Simulation summary

With SevenNet-l3i5 (machine-learned potential), we obtain for NaYSn2O6 (P4/mmm) an incompressibility of 153 GPa.
With LDA, we obtain for AlB5N6 (Amm2) (at 8 GPa) a calculated bandgap of 1.43 eV.
Calculations on ordered GaTe0.5Se0.5 (No. 164) (biaxially strained by +1% in the (0001) plane) with PBE+D3(BJ) yield a lattice parameter a of 3.973 angstrom, a lattice constant c of 16.17 angstrom, a crystal density of 5.200 g/cm^3, a nearest-neighbor distance averaged over all atoms of 2.523 angstrom, a min. Se–1NN distance of 2.539 angstrom and a longest Se bond length in the first coordination shell of 2.539 angstrom.
Calculations on ordered Cd0.5Zn0.5Te (No. 115) with PBEsol+D3(BJ) yield a CBM effective mass of 0.08 mₑ.
With PBEsol, we obtain for chalcopyrite BeSnAs2 (+1% [110] uniaxial strain) a volume of 22.0 A^3/atom.
Calculations on Ta4Ge3C (No. 215) with LDA yield a lowest zone-centre optic mode frequency (negative when imaginary) of -67.99 cm^-1.
With PET-OMat-S+D3(BJ) (machine-learned potential), we obtain for defect chalcopyrite CdGa2Se4 (I-4) (-1% biaxial strain in the (001) plane) a ΔE vs. the undeformed cell of 0.673 meV atom⁻¹ and an average in-plane stress (tensile positive) of -0.430 GPa.
With PBEsol, we obtain for chalcopyrite ZnSnP2 (No. 122) (+3% [001] uniaxial strain) a ΔE vs. the undeformed cell of 4.635 meV atom⁻¹ and an axial stress under uniaxial loading (tensile positive) of 2.322 GPa.